Within TM, AsCrF6 (space group R-3) (remark: doubtful: it includes the strain energy of another functional's geometry) is found to have a formation energy from the elements of -2.36 eV per atom.

Within WC, cubic IrLi2Sb (space group F-43m) is found to have a formation energy from the elements of -0.42 eV per atom.

Within MACE-MPA-0 (machine-learned potential), monoclinic HgPbSrO2ICl (space group Cm) is found to have a formation energy from the elements of -1.54 eV per atom.

zincblende beryllium oxide was studied in WC, where its formation energy from the elements equals -2.79 eV per atom. Measurements on BeO (P63mc) find a formation enthalpy of -610 kJ/mol (298 K).

tetragonal B5N2P2As (space group I-4m2) was studied in r2SCAN meta-GGA, where its formation energy from the elements equals -0.19 eV per atom.

Within rVV10, rhombohedral TiLi2Cl6 (space group R-3) is found to have a formation energy from the elements of -1.90 eV per atom.

monoclinic VAlGaInAs4 (space group Pm) was studied in MACE-MPA-0 (machine-learned potential), where its formation energy from the elements equals -0.18 eV per atom.

SrGa2H2 (space group P-3m1) was studied in DFT-LDA, where its formation energy from the elements equals -0.56 eV per atom.

hexagonal AlSc4C2Sb (space group P-6m2) was studied in r²SCAN+D3(BJ)-ATM+SOC (remark: doubtful: it includes the strain energy of another functional's geometry), where its formation energy from the elements equals -0.75 eV per atom.

hexagonal Ru5Ta (space group P-62m) was studied in MS0, where its formation energy from the elements equals -0.10 eV per atom.

Within DFT-LDA, monoclinic ordered CuGaSeTe0.5S0.5 (space group C2) is found to have a formation energy from the elements of -0.45 eV per atom.

Within BEEF-vdW, tetragonal ordered MgSn0.5Si0.5As2 (space group I-4) is found to have a formation energy from the elements of -0.31 eV per atom.

Within SevenNet-0 (machine-learned potential), PdNi2ZnCd2 (space group I4mm) is found to have a formation energy from the elements of -0.17 eV per atom.

tetragonal ReMnNb10 (space group I4/mmm) was studied in HSE06 hybrid DFT, where its formation energy from the elements equals 0.04 eV per atom.

Within GGA-PBEsol, hexagonal GaTi4C2P (space group P-6m2) is found to have a formation energy from the elements of -0.96 eV per atom.

monoclinic In2SnAu (space group Pm) was studied in N12, where its formation energy from the elements equals -0.07 eV per atom.

Within r2SCAN meta-GGA, tetragonal CuPtAg (space group P4/nmm) is found to have a formation energy from the elements of -0.08 eV per atom.

Within BEEF-vdW, BaCaZn2Cd2 (space group P-3m1) is found to have a formation energy from the elements of -0.30 eV per atom.

Within MS-B86bl, hexagonal VTaB4 (space group P6/mmm) is found to have a formation energy from the elements of -0.68 eV per atom.

Within optPBE-vdW, tetragonal Al2PtIr (space group P4/mmm) is found to have a formation energy from the elements of -0.92 eV per atom.

Within r2SCAN meta-GGA, tetragonal BiSr4TeSBr (space group I-4m2) is found to have a formation energy from the elements of -1.92 eV per atom.

hexagonal LaGeAl (space group P-6m2) was studied in WC, where its formation energy from the elements equals -0.72 eV per atom.

tetragonal PtRh2Pd (space group I-4m2) was studied in TM, where its formation energy from the elements equals 0.02 eV per atom.

Within MS-PBEl, tetragonal GaKTe2 (space group I4/mcm) (remark: doubtful: it includes the strain energy of another functional's geometry) is found to have a formation energy from the elements of -0.72 eV per atom.